Crystal, Space group, System, Theory, Softest optical mode frequency at q = 0 (negative if unstable) [cm-1], "Relative permittivity εr (electronic contribution, averaged over directions)", Directionally averaged long-wavelength refractive index
CsScGeBr3Cl3, P1, on the lattice of RbScGeBr3Cl3, GGA-PBEsol, 19.90, 3.672, 1.916